Computed values

PBEsol+SOC run on cubic Fe₃Al in Fm3̄m finished: near-Fermi-level density of states (DOS, window half-width ≈ 0.2 eV) = 0.878 states/eV per atom, maximum local spin moment = 2.334 Bohr magnetons, max. abs. orbital moment on a single atom = 0.063 Bohr magnetons [measured: ordered moment = 2.18 μB (DO3, for Fe, 300 K, Fe_II site, spin moment, corrected to perfect atomic order)]
LDA+SOC run on hexagonal Mn3Ge in P63/mmc finished: near-Fermi-level density of states (DOS, window half-width ≈ 0.2 eV) = 1.485 states/eV per atom, maximum local spin moment = 1.896 Bohr magnetons, max. abs. orbital moment on a single atom = 0.027 Bohr magnetons [measured: ordered moment = 2 μB (hexagonal, for Mn, neutron diffraction)]
r²SCAN run on hexagonal Fe₅Si in P6̄2m finished: near-Fermi-level density of states (DOS, window half-width ≈ 0.2 eV) = 0.903 states/eV per atom, spin polarization near EF = -52.45 %, maximum local spin moment = 2.431 Bohr magnetons
rSCAN run on orthorhombic YNiAg in Pmma finished: near-Fermi-level density of states (DOS, window half-width ≈ 0.2 eV) = 0.714 states/eV per atom
GGA-PBEsol run on tetragonal Cs₂RhF₅ in P4/mmm (remark: doubtful) finished: near-Fermi-level density of states (DOS, window half-width ≈ 0.2 eV) = 0.873 states/eV per atom, spin polarization near EF = -16.48 %
r²SCAN run on orthorhombic CoRhAs₂ in Pmn2₁ finished: near-Fermi-level density of states (DOS, window half-width ≈ 0.2 eV) = 0.550 states/eV per atom, modulus of rigidity (Hill average) = 71.48 GPa, Hill-averaged Young's modulus = 187.5 GPa, ΔE relative to P21/m = 30.60 meV/atom, Poisson's ratio from the Hill-averaged bulk and shear moduli = 0.312, longitudinal wave speed cL in a polycrystal = 5.408 km s⁻¹
HSE run on monoclinic In₃AlN₂P₂ in Cm finished: near-Fermi-level density of states (DOS, window half-width ≈ 0.2 eV) = 0.036 states/eV per atom
rVV10 run on tetragonal YPdAl₅ in P4/mmm, +0.5% uniaxial strain parallel to [100] finished: near-Fermi-level density of states (DOS, window half-width ≈ 0.2 eV) = 0.318 states/eV per atom, strain energy = 0.203 meV/atom, σ (uniaxial, tension positive) = 0.758 GPa
GGA-PBEsol run on tetragonal Ca₂CrO₄ in I4/mmm finished: near-Fermi-level density of states (DOS, window half-width ≈ 0.2 eV) = 0.324 states/eV per atom, spin polarization near EF = 85.36 %, maximum local spin moment = 1.617 Bohr magnetons
GGA-PBEsol run on Nb2GaSi in P63/mmc finished: near-Fermi-level density of states (DOS, window half-width ≈ 0.2 eV) = 0.609 states/eV per atom
r²SCAN run on hexagonal Lu₃O in P6₃/mcm, at the lattice parameters of Sc₃O finished: near-Fermi-level density of states (DOS, window half-width ≈ 0.2 eV) = 0.769 states/eV per atom, modulus of rigidity (Hill average) = 66.41 GPa, Hill-averaged Young's modulus = 169.5 GPa, elastic stiffness constant C11 = 218.0 GPa, elastic stiffness constant C12 = 97.26 GPa, elastic stiffness constant C13 = 73.08 GPa
MGGAC run on tetragonal TaTiCu in P4/nmm finished: near-Fermi-level density of states (DOS, window half-width ≈ 0.2 eV) = 0.728 states/eV per atom
MS-B86bl run on MnCo4Ga3 in Pmmm (remark: doubtful) finished: near-Fermi-level density of states (DOS, window half-width ≈ 0.2 eV) = 0.397 states/eV per atom, spin polarization near EF = 50.65 %, maximum local spin moment = 3.297 Bohr magnetons
r2SCAN+rVV10 run on rhombohedral Sn₃Zn₂Te₅ in R3̄m, at a pressure of 6 GPa finished: near-Fermi-level density of states (DOS, window half-width ≈ 0.2 eV) = 0.186 states/eV per atom
vdW-DF-cx run on tetragonal CuGaTe₂ in I4/mcm finished: near-Fermi-level density of states (DOS, window half-width ≈ 0.2 eV) = 0.405 states/eV per atom
r²SCAN run on tetragonal AmOCl in P4/nmm, +2.25% uniaxial strain parallel to [110] (remark: doubtful) finished: near-Fermi-level density of states (DOS, window half-width ≈ 0.2 eV) = 0.662 states/eV per atom, spin polarization near EF = 100 %
r²SCAN run on orthorhombic InCu₅Sn₂ in Pmm2 finished: near-Fermi-level density of states (DOS, window half-width ≈ 0.2 eV) = 0.279 states/eV per atom
LAK run on tetragonal Ni₄AuAl₃ in P4/mmm finished: near-Fermi-level density of states (DOS, window half-width ≈ 0.2 eV) = 0.548 states/eV per atom
HSE run on monoclinic ScZr₅ in Cm, at a pressure of 2 GPa finished: near-Fermi-level density of states (DOS, window half-width ≈ 0.2 eV) = 0.502 states/eV per atom
vdW-DF-C09 run on cubic ZrRuFePb in F4̄3m finished: near-Fermi-level density of states (DOS, window half-width ≈ 0.2 eV) = 0.267 states/eV per atom, ⟨vF⟩ = 2.111 10⁵ m/s, modulus of rigidity (Hill average) = 87.01 GPa, Hill-averaged Young's modulus = 226.5 GPa, elastic stiffness constant C11 = 292.6 GPa, elastic stiffness constant C12 = 139.4 GPa
HSE run on hexagonal Na₂Zn₂GeSn in P6̄m2 finished: near-Fermi-level density of states (DOS, window half-width ≈ 0.2 eV) = 0.241 states/eV per atom
r²SCAN run on hexagonal Cu₆InSn in P6̄m2, -1.5% isotropic strain within the (0001) plane finished: near-Fermi-level density of states (DOS, window half-width ≈ 0.2 eV) = 0.290 states/eV per atom, strain energy = 4.216 meV/atom, ⟨σ∥⟩ (tension positive) = -2.669 GPa
vdW-DF run on trigonal Nb₃Al₂Mo₄ in P3̄m1, under uniaxial strain of -4.5% in the [11̄00] direction, other dimensions fixed finished: near-Fermi-level density of states (DOS, window half-width ≈ 0.2 eV) = 0.640 states/eV per atom
DFT-LDA run on tetragonal ZnGa₆Al in P4/mmm, at a pressure of 10 GPa finished: near-Fermi-level density of states (DOS, window half-width ≈ 0.2 eV) = 0.362 states/eV per atom